First-principles data

alpha-alumina, lead at the aluminum position (Pb_Al), charge 0, spin 1/2, about C3 symmetry, nucleus: Al with 6 O at 1.83 to 2.01 Å, 3.37 Å from the atom with the most spin, mean of 3 alike
functional: DD-PBE0 on HSE06 geometries
remark: the isotropic part lacks core polarization
isotropic ²⁷Al hyperfine coupling a: -3.80 MHz
axial ²⁷Al hyperfine coupling b (A∥ = a + 2b): 0.43 MHz

aluminum nitride (AlN), potassium at the aluminum position (K_Al), charge -1, spin 1/2, about Cs symmetry, nucleus: Al with 4 N at 1.87 to 1.91 Å, 1.91 Å from the atom with the most spin
functional: DD-PBE0 on HSE06 geometries
remark: the isotropic part lacks core polarization
isotropic ²⁷Al hyperfine coupling a: -21.7 MHz
axial ²⁷Al hyperfine coupling b (A∥ = a + 2b): 0.81 MHz